First-principles data

Rb2UPuS4 in P2/m by r²SCAN+rVV10 → volume 28.4 Å³ per atom
C22H23ClN2O3 in P1 by r²SCAN+rVV10 → nearest neighbours (C–H) 1.08 Å, nearest neighbours (C–N) 1.16 Å, nearest neighbours (C–C) 1.33 Å, nearest neighbours (C–O) 1.36 Å, nearest neighbours (C–Cl) 1.81 Å
MgAgAu2 in I-4m2 by r²SCAN → mean Bader basin volume (Mg) 5.8 Å³, mean Bader basin volume (Ag) 18.2 Å³, mean Bader basin volume (Au) 22.7 Å³
Mg₆AuZn in I4/mmm, #139 by r²SCAN → interband ε2 (3 eV) 3.6, interband ε2 (5 eV) 1.1
CoPd2Au in R-3m by r²SCAN → magnetic moment 0.66 μB per atom
DyPt₂Ge₂ in P4/nmm, #129 by r²SCAN → states at the Fermi level per eV per atom of its element (Dy 5d) 0.73, states at the Fermi level per eV per atom of its element (Pt 5d) 0.38, states at the Fermi level per eV per atom of its element (Ge 4s) 0.088, states at the Fermi level per eV per atom of its element (Ge 4p) 0.35
Fe₂TaGe in Fm3̄m, #225 by r²SCAN → bulk modulus 194 GPa
Ba₃ZnAl₄ in Pmmn, #59 by r²SCAN → mean Bader charge (Ba) 1.14 e, mean Bader charge (Zn) -1.15 e, mean Bader charge (Al) -0.57 e